Simulation summary

## ordered Hf₁.₅Zr₁.₅AlN (Amm2), Al-site Ga (Ga(Al)) (site 1 of 2), dopant: Ga, 16.7%
DFT (PBEsol) results
N(E) within ~0.4 eV of EF: 0.539 states/eV per atom